{"formula": "Ca2GaSbO6", "sg": "P21/c", "case": "(11-3) surface", "xc": "r²SCAN", "ionization potential [eV]": 6.38}
{"formula": "Ba2O(001) surface", "sg": "No. 129", "xc": "r²SCAN", "ionization potential [eV]": 2.12}
{"formula": "BrOTb(001) surface", "sg": "No. 129", "xc": "r²SCAN", "remark": "4f levels left out", "ionization potential [eV]": 7.54}
{"formula": "O12Rb3U4(100) surface", "sg": "No. 229", "xc": "r²SCAN", "ionization potential [eV]": 2.90}
{"formula": "Ge2O6Zr(311) surface", "sg": "No. 60", "xc": "r2SCAN+rVV10", "ionization potential [eV]": 7.38}
{"formula": "CaGeLi2O4(001) surface", "sg": "No. 121", "xc": "r2SCAN+rVV10", "ionization potential [eV]": 5.31}
{"formula": "Ca2Cl5Cs3I2(001) surface", "sg": "No. 139", "xc": "r²SCAN", "ionization potential [eV]": 6.39}
{"formula": "YCuOSe", "sg": "P4/nmm", "case": "(102) surface", "xc": "r²SCAN", "ionization potential [eV]": 3.95}